Simulation summary

SG4 run on PtNi5Se8 [I-4m2], neutral vacancy on the nickel sublattice (6-fold site), supercell of 28 atoms finished: density of states within about 0.4 eV of the Fermi level = 0.628 states/eV per atom
DFT (r2SCAN) run on Hf2ZrRhAu2Al3 [Amm2], tantalum atom occupying a zirconium lattice site, 1 of 4 replaced finished: density of states within about 0.4 eV of the Fermi level = 0.450 states/eV per atom
DFT (r2SCAN) run on MgPd9Cu2 [P4/mmm] finished: density of states within about 0.4 eV of the Fermi level = 0.846 states/eV per atom
hybrid DFT (HSE06) run on TiNi3Si8 [R-3m], palladium atom occupying a nickel lattice site (site 2 of 2), 1 of 12 replaced finished: density of states within about 0.4 eV of the Fermi level = 0.301 states/eV per atom
hybrid DFT (HSE06) run on MoAlN2 [P3m1] finished: density of states within about 0.4 eV of the Fermi level = 0.508 states/eV per atom
DFT (LDA) run on ZnGa2S4 [Cm] finished: density of states within about 0.4 eV of the Fermi level = 0.095 states/eV per atom
optB88-vdW run on Pd9CuZn2 [P4/mmm], gallium atom occupying a zinc lattice site, 1 of 8 replaced finished: density of states within about 0.4 eV of the Fermi level = 0.838 states/eV per atom
r2SCAN+D3(BJ)+SOC run on delta′-Ti2N, sodium atom occupying a titanium lattice site, 1 of 20 replaced finished: density of states within about 0.4 eV of the Fermi level = 0.507 states/eV per atom